{"formula": "amorphous HfO2 surface with OH at an areal density of 6.7 nm⁻²", "case": "surface Hf atom (bonded to 6 O, and to N of the adsorbate; 3.2 Å below the adsorbate-free surface's top heavy atom) beside intact adsorbed HNMe2, coverage 0.84 per nm²", "xc": "r²SCAN on r²SCAN+rVV10 geometries", "remark": "one small patch, and a learned potential made the glass", "Bader charge of Hf (ground state) [e]": 2.62, "Bader charge of Hf (with the core hole, counting its charge) [e]": 2.76}